gas-phase dissociation InH2(OSiMe3) → InH(OSiMe3) + H by r2SCAN-D4//ωB97X-D3(BJ) (remark: not checked against measurements) -> energy required to break the bond at T = 0 K 2.78 eV
nickel monoaluminide (NiAl) (space group Pm-3m, No. 221), freestanding (110) thin film (t = 4.05 nm), 20 ML thick by RPBE on rescaled r2SCAN geometries (remark: this method missed its lab check on elements' work functions) -> work function 4.64 eV
gas-phase abstraction reaction of GaF3 with SiH3 to give GaF2 and SiH3F by PBE0-D3(BJ)//ωB97X-D3(BJ) -> 298 K reaction enthalpy -111.7 kJ/mol
a shorted capacitor of wurtzite Ga0.67Sc0.33N (0001) between N-ended WN(0001) electrodes, 8 cation planes thick, ordered alloy with zigzag chains of the rarer cation, NiAs-type WN strained to fit the film, abrupt single-domain model by r2SCAN+rVV10 (remark: the same calculation in HSE06 missed its lab check; an electrode reconstructed) -> n-type SBH (polarization away from the interface) 2.97 eV, electron injection barrier at the electrode to which the polarization points 2.50 eV, hole barrier height for polarization directed away from the interface 0.47 eV, hole Schottky barrier height with polarization pointing toward the interface 0.95 eV
β-Si3N4(0001) surface with 6.0 NH2 and 6.0 NH groups per nm², etch step (*N)2SiF2 + NH3(g) → (*N)SiF2(NH2) + *NH (NH3 breaking the Si-N back bond; once the site has reacted with 1 HF; the site also has a dative bond to *NH2), simulation cell with a 1.50 nm² cross-section parallel to the surface by ωB97M-V//r2SCAN+rVV10 (remark: r2SCAN+rVV10 missed its lab check on barriers) -> intrinsic barrier from the adsorbed state 1.58 eV, relative energy of the transition state, with the separated reactants as zero 1.16 eV
InF3(01-12), reaction In* + 3 F* + HI(g) → In vacancy + InF2I(g) + HF(g) at a top In atom (originally bonded to 6 F), 1.17 nm² cell by ωB97M-V//r2SCAN+rVV10 (remark: r2SCAN+rVV10 missed its lab check on which materials etch) -> overall ΔE per removed atom 3.83 eV
MoCl5* + H* → MoCl4* + HCl* on Mo(110) predosed to 10.7 H per nm², 1.12 nm² of surface per periodic cell by harmonic transition-state theory on RPBE//rev-vdW-DF2 (remark: the layer rearranges into a higher form than its reference, and a lower one may exist; an adsorbed state may be short-lived; it may split as it lands; a ligand has nearly left the adsorbed molecule; only an estimate, as no saddle converged; may be too fast, as any rise to the separated fragments isn't counted) -> log10 of the forward rate constant in site⁻¹ s⁻¹ at 200 °C and unit coverages -4.0, log10 of the forward rate constant in site⁻¹ s⁻¹ at 300 °C and unit coverages -1.0, log10 of the forward rate constant in site⁻¹ s⁻¹ at 400 °C and unit coverages 1.2
gas-phase dissociative ionization e⁻ + SiPhCl3 → SiPhCl2⁺ + Cl + 2 e⁻ by PBE0-D3(BJ)//ωB97X-D3(BJ) (remark: not checked against measurements) -> thermodynamic energy threshold E_thr at 0 K 11.46 eV
monoclinic hafnium(IV) oxide, substitutional titanium on the hafnium site paired with substitutional nitrogen on the oxygen site, most stable geometry for each charge state by HSE (remark: not checked against measurements) -> V_rel (q = +2, E_F = VBM) -2.6 Å^3, relaxation volume ΔV_rel of the +2 charge state, Fermi energy at the conduction band edge -2.5 Å^3
α-Al2O3 (space group R-3c), Mg on Al's site by r2SCAN with HSE06 band edges + a polaron self-interaction correction (remark: such peaks were too low in GaN; this method missed its lab check on levels) -> free-to-bound emission peak (radiative electron capture, initial q = 0) 5.12 eV
amorphous InGaZnO4 generated with a cooling rate of 3 K/ps, O atom (bonded to 1 In, 1 Ga and 2 Zn; to 2 In and 1 Zn without the defect; 2.60 Å from the defect) at interstitial H (charge -1; as a hydroxyl; nearest metals Ga at 2.4 Å, Ga at 2.5 Å, Zn at 2.5 Å, Ga at 2.6 Å and In at 2.7 Å) by HSE06 on r2SCAN geometries (remark: such values missed their lab check; a learned potential made the glass; metals trap two of the electrons, and in HSE06 such forms are almost never as stable as charge +1; includes a lasting rearrangement of the glass; the sign means little, as η is near 1) -> ¹⁷O C_Q -2.97 MHz
the gas-phase reaction CH2NCCH → CHCNCH + H by RPBE//PBE0-D3(BJ) -> ΔH_298K of reaction 383.3 kJ/mol
titanium monoaluminide (TiAl) (space group P4/mmm, No. 123), isolated [100] nanowire with a diameter of 0.85 nm, made, indices of the four-atom cell, 14 atoms per repeat, as Al7Ti7, in a competing spin state with moments of up to 1.25 μB that sum to 3.53 μB by RPBE on rescaled r2SCAN geometries (remark: not checked against measurements; another spin state competes) -> ballistic conductance per unit cross-sectional area along the wire at 300 K 0.372 ×10¹⁵ S/m²
carborundum (SiC) (space group P63mc, No. 186), interstitial Cu atom at the (4,4) 4SSF on (0001), 4H structure, stacking in Zhdanov notation toward the Si-polar face, net charge +1, ΔE = E(site) − E(most stable bulk site on the polar fault's lower-energy side) by r2SCAN (VASP) (remark: not checked against measurements; uncertain by about 0.01 eV from the potential step across the fault) -> relative defect energy ΔE at a site with 4 silicon and 6 carbon neighbours, 4.7 Å from the fault mid-plane on the cation-face side 1.778 eV, relative defect energy ΔE at a site with 4 silicon and 6 carbon neighbours, 12.3 Å from the fault mid-plane on the cation-face side 1.863 eV, site energy at 12.8 Å from the fault center toward the anion face, next to 4 Si and 6 C 1.612 eV, site energy at 12.9 Å from the fault center toward the cation face, next to 4 C 0.252 eV, defect site energy at a distance of 14.8 Å from the central plane of the fault in the anion-face direction (coordination: 3 C) 0.319 eV
reaction Ir(Cp)* → Ir* + (Cp)* on Ir(111) precovered with 5.8 O per nm², 1.03 nm² of surface per periodic cell by optB88-vdW//rev-vdW-DF2 (remark: this method puts whole depositions too far uphill) -> reaction energy E_rxn, non-interacting separate adsorbates 0.37 eV
cyclo[CH(SiI3)CHCHCHCH] adsorbed on Si-terminated Mo3Si(110) by detailed balance with unit sticking on optB88-vdW//rev-vdW-DF2 (remark: the same calculation in rev-vdW-DF2 missed its lab check on binding energies) -> lg(k_des/s⁻¹) at T = 200 °C -6.1, lg(k_des/s⁻¹) at T = 300 °C -1.9, lg(k_des/s⁻¹) at T = 400 °C 1.1